DFT results

Formula & System & Functional & Remark & Energy of molecular adsorption, with negative values meaning bound [eV] \\
\hline
clean (111) facet of Cu & H2O adsorbed on a full inhibitor layer of ethanol (bound by EtOH → C2H5O* + ½ H2; 4.7 per nm²), 1.48 nm² cell & rev-vdW-DF2//r²SCAN+rVV10 & r2SCAN+rVV10 missed its lab check on layers' densities and losses; includes a rearrangement of the surface & -0.45 \\